At the DFT (PBEsol) level, a film with its surfaces parallel to the (001) planes of ScNbGe (roughly 7 angstroms thick, using the ordered phase's crystallographic axes, outermost scandium atoms replaced by antimony) (remark: doubtful) shows a density of states within about 0.2 eV of the Fermi level of 0.473 states/eV per atom.
According to DFT (PBEsol), the (010) surface of HfNb3CN2 [Imm2] (11.1 Å film) has a density of states within about 0.2 eV of the Fermi level of 0.479 states/eV per atom.
At the DFT (PBEsol) level, the (010) surface of HfTiNi2 [P21/m] (5.9 Å film) shows a density of states within about 0.2 eV of the Fermi level of 1.191 states/eV per atom.
At the DFT (r2SCAN) level, AuIn₂ [Fm3̄m, No. 225] shows a density of states within about 0.2 eV of the Fermi level of 0.334 states/eV per atom and a mean Fermi velocity of 11.99 10⁵ m/s.